DFT results

With LAK on r²SCAN geometries, we obtain for a Zn atom (bonded to 4 O; to 5 O without the defect; 3.96 Å from the defect) at an O vacancy (charge 0; the missing O was bonded to 2 In and 2 Ga; nearest metals Ga at 1.7 Å, In at 1.8 Å, In at 2.4 Å, Ga at 2.5 Å and In at 3.3 Å) in underdense amorphous InGaZnO4 of density 5.53 g/cm³ (remark: such values missed their lab check; a learned potential made the glass) a ⁶⁷Zn quadrupolar coupling constant C_Q of 29.9 MHz.